First-principles data

[PET-OMat-S (machine-learned potential)] LaPdSi (space group P6_3/mmc): elastic stiffness coefficient c44 = 20.84 GPa, Poisson's ratio νH in the Hill approximation = 0.377, isotropic aggregate VP = 4.148 km/s, transverse sound velocity vt of the polycrystalline aggregate = 1.841 km/s, Debye characteristic temperature from elastic data = 218.8 K
[r2SCAN+rVV10] Ba2ScAsO6 (space group Fm-3m), P-for-As substitution, 1-in-4 replacement: energy of substitution = -1.6 eV
[DFT-r2SCAN] Ca3Sn5 (space group Cmcm): cell volume per atom = 28 Å³ per atom
[revTPSS] Pb4SnS3Se2(010) (space group Imm2), t_film = 11.9 Å: E_vac − E_CBM = 3.2 eV
[DFT-r2SCAN] ordered Sc2Cd0.5Zn0.5O4 (space group F-43m): cell length a = 8.868 Å
[rigid-ion Morse (force field)] strontium zinc oxide (space group Cmcm): maximum zone-centre phonon frequency ω_max of the modelled cell = 749.4 cm^-1
[DFT-r2SCAN] ordered Ta0.75Nb2.25Cr (space group Pm-3m): ΔHf = 0.2 eV/atom
[PET-OMAD-S (machine-learned potential)] TaNb6C3N4 (space group Cm), neutral missing Nb atom (site 4 of 6), 42-atom simulation cell, with respect to the elemental phases: E_form = 5.1 eV